{"compound": "amorphous mixed oxide of indium, gallium and zinc in the atomic proportions 1:1:4", "system": "O atom (bonded to 1 In and 3 Zn; 3.35 Å from the defect) at an O vacancy holding one H (charge -1; as H on metal; the missing O was bonded to 1 Ga and 3 Zn; nearest metals Ga at 1.7 Å, Zn at 2.0 Å, Zn at 2.5 Å, Zn at 2.6 Å and Zn at 3.3 Å)", "method": "LAK on r2SCAN geometries", "remark": "such values missed their lab check; a learned potential made the glass; it may ionize in a larger cell; metals trap two of the electrons, and in HSE06 such forms are almost never as stable as charge +1; includes a lasting rearrangement of the glass", "¹⁷O C_Q [MHz]": 3.94}
{"compound": "diamond-cubic Ge", "space_group": "Fd-3m", "system": "nitrogen-vacancy complex (N_Ge–V_Ge), at the measured lattice, charge -3, atom: Ge with 1 N at 1.95 Å and 3 Ge at 2.47 to 2.53 Å, 2.0 Å from the defect", "method": "PBEsol ΔSCF on r2SCAN geometries", "remark": "such values missed their lab check; one k-point can split like atoms by about 0.3 eV; less sure, as charge may have moved towards the hole", "ΔBE(Ge 2p) vs. defect-free bulk [eV]": -0.05}
{"compound": "surface reaction CHCC_ads → CH_ads + C2_ads at the Al/Ir-terminated (110) surface of IrAl", "method": "harmonic transition-state theory on rev-vdW-DF2", "remark": "this method missed its lab check on barriers", "base-10 logarithm of the forward reaction rate constant in s⁻¹ at 200 °C": 4.1, "base-10 logarithm of the forward reaction rate constant in s⁻¹ at 300 °C": 5.6, "base-10 logarithm of the forward reaction rate constant in s⁻¹ at 400 °C": 6.7, "lg(k_rev/s⁻¹) at 300 °C, site-normalised, unit coverages": 3.1}
{"compound": "gaseous WF6", "system": "name: tungsten hexafluoride", "method": "ωB97M-V without VV10//ωB97X-D3(BJ)", "magnitude of the dipole moment [D]": 0.00}
{"compound": "alpha-quartz SiO2", "space_group": "P3_221", "system": "boron–nitrogen complex (B_Si–N_O), charge 0, spin 1, about C1 symmetry, nucleus: N with 1 B at 1.63 Å and 1 Si at 1.78 Å, part of the defect and with the most spin", "method": "HSE06", "remark": "the ground state is unsure; HSE06, which gave the structure, may spread the hole too far", "l = 1 component of the spin population in the atom's PAW sphere [electrons]": 1.146}
{"compound": "tetragonal (P42/nmc) Hf0.5Zr0.5O2 with Ge on 6.25% of the cation sites", "system": "clamped to the polar phase's (001) plane at -3% biaxial strain, in its own lowest orientation, one quasi-random Hf15Zr15Ge2O64 cell", "method": "r2SCAN+rVV10", "remark": "not checked against measurements; the tetragonal cell is distorted, and is tetragonal only on average", "mean optical dielectric constant": 4.81}
{"compound": "amorphous mixed oxide of indium, gallium and zinc in the atomic proportions 1:3:6", "system": "Ga atom (bonded to 4 O; 3.61 Å from the defect) at an O vacancy holding one H (charge -1; as H on metal; the missing O was bonded to 2 Ga and 2 Zn; nearest metals Ga at 1.8 Å, Ga at 2.2 Å, Zn at 2.4 Å, Zn at 2.6 Å and Zn at 2.9 Å)", "method": "r2SCAN", "remark": "such values missed their lab check; a learned potential made the glass; metals trap two of the electrons, and in HSE06 such forms are almost never as stable as charge +1; the sign means little, as η is near 1", "⁷¹Ga NMR quadrupolar coupling parameter C_Q [MHz]": -9.4, "electric-field-gradient (EFG) asymmetry η": 0.97}
{"compound": "Ti_4 on Si(111):CH3, one CH3 per outermost Si atom", "system": "lowest form found, unreacted with the surface", "method": "r2SCAN+rVV10", "remark": "this method missed its lab check; an atom lies within the surface; includes the cost of raising sunken adatoms to the surface; a much lower form may have been missed; rests on an intact structure that is metastable against reacting with the surface", "per-atom dissociation energy of the supported cluster into isolated adatoms [eV]": -0.16, "single-atom removal energy, referenced to an isolated adatom on the surface [eV]": 1.14}
{"compound": "pair of neutral F and W atoms in vacuum", "system": "lowest electronic state found, relative to the separate atoms", "method": "scalar-relativistic ωB97M-V", "remark": "not checked against measurements; lacks spin-orbit coupling, which matters here", "interatomic potential energy U(r) at r = 1.4 Å [eV]": 1.447, "interatomic potential energy U(r) at r = 1.5 Å [eV]": -2.006, "interatomic potential energy U(r) at r = 1.6 Å [eV]": -3.928}
{"compound": "m-HfO2", "system": "magnesium–vacancy complex (Mg_Hf–V_O), charge -1, spin 1/2, on the O site with 3 Hf at a mean 2.08 Å, about C1 symmetry, nucleus: Hf with 6 O at 2.04 to 2.23 Å, 3.39 Å from the atom with the most spin", "method": "PBEsol on HSE06 geometries", "remark": "hardly checked against measurements for such a metal; the orbital term is left out, and may be large; the isotropic part lacks core polarization", "¹⁷⁷Hf Fermi contact hyperfine interaction [MHz]": 131, "dipolar ¹⁷⁷Hf hyperfine coupling constant T (A∥ = a_iso + 2T) [MHz]": 10.8}
{"compound": "bare tungsten(110)", "system": "reaction Hf(NEtMe)4 → Hf(NEtMe)3* + NEtMe* (Hf(NEtMe)4 = tetrakis(ethylmethylamido)hafnium) at a full inhibitor layer of ethanol (bound by EtOH → C2H5O* + ½ H2; 6.7 per nm²), less one molecule per cell,, 1.48 nm² cell, gas at 10 Pa", "method": "transition-state theory on r2SCAN+rVV10", "remark": "not checked against measurements; a higher saddle may lie on the way; from a constrained structure, not a true saddle; the reference layer relaxed to a lower form; with estimated vibrations", "log10 A (s⁻¹), reaction from the adsorbed state, 250 °C": 9.6, "log k (base 10, k in s⁻¹) for the surface reaction from the adsorbed state at 250 °C": -23.6}
{"compound": "InGaZnO4 (amorphous, 6.9 surface OH per nm²)", "system": "O atom (in C10H14InO4; bonded to C and In; accepting an H bond from O; one of 4 alike) of the adsorbed product of the step O-H* + In(acac)3 → O-In(acac)2* + Hacac, coverage 0.86 per nm²", "method": "PBEsol ΔSCF on r2SCAN+rVV10 geometries", "remark": "not checked against measurements; one small patch, and a learned potential made the glass; the surface is metastable, as it has a lower form; the product may have lower forms", "core-level O 1s binding-energy shift (relative to O bonded to C and In in gaseous In(acac)3) [eV]": -0.41}
{"compound": "In-Ga-O in the amorphous phase (In:Ga at. ratio 1:1)", "system": "O atom (bonded to 1 In and 2 Ga; 3.78 Å from the defect) at interstitial H (charge +1; as a hydroxyl; nearest metals Ga at 2.4 Å, In at 2.6 Å, Ga at 2.9 Å, In at 3.0 Å and In at 3.2 Å)", "method": "r2SCAN", "remark": "not checked against measurements; a learned potential made the glass; without the cell's charged background, about 0.2 eV higher per unit of positive charge; with the core hole its sign may differ", "O 1s binding energy shift in the initial-state approximation, relative to the O mean in the pristine film [eV]": 0.12, "defect-induced initial-state shift in the O 1s binding energy of the same atom [eV]": 0.02}
{"compound": "1,2,4-triazole adsorbed on bare Cu2O(111)", "system": "coverage 0.81 per nm², intact", "method": "r2SCAN+rVV10", "surface deformation energy [eV]": 0.45, "deformation energy of the adsorbate [eV]": 0.10, "interaction term of the adsorption energy, with adsorbate and surface in their deformed geometries [eV]": -2.49, "non-local dispersion part of the adsorption energy [eV]": -0.26}
{"compound": "the gas-phase reaction Al(CH3)ClI → AlI + CH3Cl", "method": "PBE0-D3(BJ)", "remark": "not checked against measurements", "molar reaction enthalpy at 298 K [kJ/mol]": 290.7, "reaction entropy at 298 K and 1 bar [J/(mol K)]": 115}
{"compound": "pair of neutral I and Re atoms in vacuum", "system": "lowest electronic state found, spin-unrestricted", "method": "scalar-relativistic r2SCAN", "spin-squared expectation value ⟨S²⟩ at 1.5 Å": 0.00, "spin-squared expectation value ⟨S²⟩ at 1.6 Å": 2.01, "spin-squared expectation value ⟨S²⟩ at 1.8 Å": 6.04, "spin-squared expectation value ⟨S²⟩ at 2 Å": 6.04, "spin-squared expectation value ⟨S²⟩ at 2.2 Å": 6.04, "spin-squared expectation value ⟨S²⟩ at 2.4 Å": 12.01}
{"compound": "perovskite SrTiO3 with 1 Ti replaced by Zn and 2 Sr by La in a supercell of 4 formula units", "system": "lowest arrangement found, stress-free, space group P1", "method": "r2SCAN+rVV10", "remark": "not checked against measurements", "fraction of O character at the top of the valence band": 0.73, "fraction of Zn character at the top of the valence band": 0.22, "normalized projection of the CBM onto Ti atoms": 0.92, "normalized projection of the CBM onto O atoms": 0.05}
{"compound": "bare Cu(111)", "system": "ordered monolayer of the carboxylic acid C13H23F3O2 (R-COOH → RCOO* + ½ H2, R = 12,12,12-trifluorododecyl), 3.64 molecules per nm², 1 per cell", "method": "optB88-vdW on rev-vdW-DF2 geometries", "remark": "not checked against measurements; noisy by about 0.05 eV", "work function of the bare surface [eV]": 5.08}
{"compound": "monoclinic (P21/c) Hf0.5Zr0.5O2 with Gd on 12.5% of the cation sites, Ge on 6.25% of the cation sites and compensating vacancies on 3.12% of the O sites", "system": "stress-free, one quasi-random Hf13Zr13Gd4Ge2O62 cell", "method": "r2SCAN", "remark": "not checked against measurements; the cell is held, and may deform if free", "mean optical dielectric constant": 4.54}
{"compound": "threefold-coordinated Si with two O and one Si neighbours and an unpaired dangling bond, near the SiO2/Si(001) interface (model 2)", "system": "0.9 Å into the amorphous SiO2 from interface 1, total charge 0, reaction: Si• + H2O → Si-OH + H", "method": "r2SCAN + transition-state theory with a kT/h prefactor", "remark": "one path at one site in one model; the bonds that change differ from those named; not checked against measurements", "base-10 logarithm of the reverse rate constant (s⁻¹) including zero-point energy at 125 °C": 6.0, "base-10 logarithm of the reverse rate constant (s⁻¹) including zero-point energy at 400 °C": 9.1}
{"compound": "cubic BAs", "space_group": "F-43m", "system": "interstitial H next to interstitial H, charge 0, C3v symmetry, local vibrational mode: the 6th highest of 6, mostly of atoms other than the defect's H and H, in a phonon gap", "method": "r2SCAN", "remark": "its lab check passed, but had no case like this; the cell may be too small", "vibrational frequency in the harmonic approximation [cm^-1]": 455, "harmonic vibrational frequency of the doubly deuterated defect (both H → D) [cm^-1]": 441, "harmonic local vibrational mode (LVM) frequency with B-10 instead of B-11 at a site 1.18 Å away from the defect's H atom [cm^-1]": 474}
{"compound": "the gas-phase dissociation IrCp(SMe2) → IrCp + Me2S", "method": "PBE0-D3(BJ)//ωB97X-D3(BJ)", "remark": "not checked against measurements; a ground state's spin is unsure", "bond dissociation energy D_0 [eV]": 2.20}
{"compound": "pair of neutral Cl and Fe atoms in vacuum", "system": "lowest electronic state found, head-on collision, by centre-of-mass energy", "method": "scalar-relativistic CCSD(T)", "remark": "not checked against measurements; less sure, as one determinant describes the pair poorly", "distance of closest approach at 1 eV [Å]": 1.599, "distance of closest approach at 3 eV [Å]": 1.521}
{"compound": "TiAl", "space_group": "P4/mmm", "system": "random substitution of aluminum by titanium, 2.9 per 100 lattice sites, or 6% of the Al sites, atoms at rest, averaged over directions", "method": "PBEsol + Kubo-Greenwood", "remark": "not checked against measurements", "residual electrical resistivity [μΩ·cm]": 57.4, "specific residual resistivity of the defects ρ0/c [μΩ cm per % of sites]": 20}
{"compound": "initially bare α-MoO3(010), after replacing 10.8 O per nm² by 2 F each", "system": "1.29 nm² cell", "method": "r2SCAN+rVV10", "remark": "a rebuilt layer, which a real surface needn't reach; the slab may be too thin", "Bader charge before modification (mean), lifted surface Mo bonded to 5 added F [e]": 2.80, "final mean Bader charge on lifted surface Mo with 5 bonds to added F [e]": 3.04}
{"compound": "an O vacancy near the interface of amorphous Al2O3 on amorphous InGaZnO4", "system": "3.2 Å into the amorphous Al2O3 from interface 1, at a site bonded to 4 Al, Fermi level at the VBM of amorphous InGaZnO4, against O2 molecules", "method": "HSE06", "remark": "one site in one model; not checked against measurements", "defect formation energy E_f for q = +1 [eV]": 3.20, "defect formation energy E_f for q = 0 [eV]": 6.65}
{"compound": "gaseous VBr", "system": "name: vanadium monobromide", "method": "B2GP-PLYP-D3(BJ)//ωB97X-D3(BJ)", "remark": "not checked against measurements; a ground state's spin is unsure", "adiabatic EA [eV]": 1.19, "anion vertical electron detachment energy (VEDE) [eV]": 1.25}
{"compound": "O2 adsorbed on Si-terminated NiSi2(111)", "method": "detailed balance with unit sticking on rev-vdW-DF2", "remark": "this method missed its lab check on binding energies; some starts fell apart, so it may be short-lived", "log10 k_des (s⁻¹) at 200 °C": -4.5, "log10 k_des (s⁻¹) at 300 °C": -1.1, "log10 k_des (s⁻¹) at 400 °C": 1.3}
{"compound": "gas-phase dissociation Ta(O)Me3⁻ → Ta(O)Me2⁻ + CH3", "method": "ωB97M-V//ωB97X-D3(BJ)", "remark": "not checked against measurements", "reaction energy for dissociation at 0 K [eV]": 2.70}
{"compound": "Pca2_1 Hf0.5Zr0.5O2 (001) slab in vacuum (4 cation layers)", "system": "polar axis c, Hf and Zr in alternate planes, with 2 H2O taken up on each face and 1 × (H⁺ taken off on the positive face and H⁺ added on the negative face) per 26 Å² cell", "method": "r2SCAN+rVV10", "remark": "not checked against measurements", "cation interlayer distance d_1,2, counted from the positive polar face [Å]": 2.525, "cation interlayer distance d_2,3, counted from the positive polar face [Å]": 2.526, "cation interlayer distance d_3,4, counted from the positive polar face [Å]": 2.517}
{"compound": "AlMe2Cl adsorbed on hydroxylated monoclinic ZrO2(-111), with 4.5 bridging OH per nm²", "system": "coverage 0.75 per nm², intact", "method": "rev-vdW-DF2//r2SCAN+rVV10", "remark": "not checked against measurements; partly dissociated, with a bond stretched by over 18%; a bond of the surface opens", "adsorption energy referenced to half a gas-phase [AlMe2Cl]2 molecule [eV]": -1.77}
{"compound": "3C-SiC", "system": "cobalt at the silicon position, in its lowest form at each charge", "method": "DD-r2SCAN", "remark": "the spin is unsure; not checked against measurements", "min eig(Pij), elastic dipole tensor, q = -1, EF − E_VBM = 0 (positive for expansion) [eV]": 4.8, "intermediate principal double-force moment of the defect (elastic dipole, positive = expansive), charge -1, Fermi level at the top of the valence band [eV]": 4.8, "most positive principal value of the elastic dipole tensor for charge state -1, Fermi level pinned at the VBM (positive for an expansive defect) [eV]": 7.3}